DFT results

formula & space group & theory & remark & ΔH$_{mix}$ relative to In$_{3}$Ga$_{2}$N$_{2}$Sb$_{3}$ (C2) and In$_{3}$Ga$_{2}$As$_{2}$Sb$_{3}$ (C2) [meV atom⁻¹] \\
\hline
In$_{3}$Ga$_{2}$AsNSb$_{3}$ & #1 & HSE06 & doubtful: it includes the strain energy of another functional's geometry & 4.802 \\